Computed values

GGA-PBEsol predicts that Sc substituting for Zr in Ba2ZrTaO6 (Fm-3m) (1 in 4) (remark: doubtful) has a density of states within about 0.4 eV of the Fermi level of 0.165 states/eV per atom.